With r²SCAN+rVV10, we obtain for Tm2Ge(TeO6)(TeO3)2 in P3, #143 a formation energy from the elements of -2.04 eV/atom.
With r2SCAN meta-GGA, we obtain for EuSi2 in I41/amd, #141 a bulk modulus of 65 GPa.
Calculations on TlSO3Cl in P21/m, #11 with rev-vdW-DF2 yield a theoretical band-gap energy of 3.79 eV.
With r²SCAN+rVV10, we obtain for CsNO3 in P63mc a bulk modulus of 16 GPa. Experiment gives CsNO3 (P31) a bulk modulus of 19.2 GPa.
Calculations on AgCrO2 in C2/m, #12 with DFT (PBEsol) yield a largest atomic magnetic moment of 2.23 μ_B, a magnetic polarization J of 0.00 T and an energy by which FM order is favored over the best competing order of -59 meV per magnetic atom.
Calculations on Sb4Se3S3 in Pmc21 with r²SCAN+D4 yield a net magnetic moment μ of 0.00 μ_B/atom.
With DFT (PBE), we obtain for NaH4F5 in I41/a, #88 a bulk modulus of 17 GPa.
Calculations on LuCrB4 in Pbam with r2SCAN meta-GGA yield a net magnetic moment μ of 0.00 μ_B/atom.